DFT results

HSE06 hybrid DFT gives a (10-10) thin film of Ag2CrO2 (about 10 Å thick, with Cu for the outermost Ag) a net magnetic moment μ of 0.6 μB per atom. r2SCAN meta-GGA predicts that an As-for-Te substitution in ordered CdS0.625Se0.125Te0.25 (Pmm2, No. 25) (1 in 4) (remark: doubtful) has a theoretical maximum gap around the Fermi energy of 0.580 eV. HSE06 hybrid DFT gives the (001) facet of orthorhombic perovskite CaCrO3 (10.5 Å film) (remark: not the ground state; doubtful: it includes the strain energy of another functional's geometry) an E_surf of 1.1 J/m2. DD-RSH-CAM gives chalcopyrite zinc silicon arsenide a theoretical band-gap energy of 1.7 eV. In experiments on ZnSiAs2 (I-42d), the band gap is 1.74 eV. HSE06 hybrid DFT gives Pd substituting for Rh in LaRhC2 (P41) (1 in 8) a substitution energy of 0.7 eV. PBEsol+DMFT gives a Rh-for-Si substitution in full-Heusler Co2FeSi (1 in 8) a max. long-lived d moment (PM state) of 2.501 μ_B and a highest instantaneous on-site magnetic moment of the d electrons of 2.721 μ_B. PET-OMAD-S (machine-learned potential) gives a neutral Sc-on-Bi antisite in Sc10Ga3Bi3 (P-62m, No. 189) (32-atom cell, from the pure elements) a formation energy of 2.9 eV. r2SCAN meta-GGA predicts that O substituting for C (site 2 of 4) in Hf5Ti2C7 (P-1) (1 in 14) has a density of states N(E) averaged over approximately E_F ± 0.4 eV of 0.150 states/eV per atom.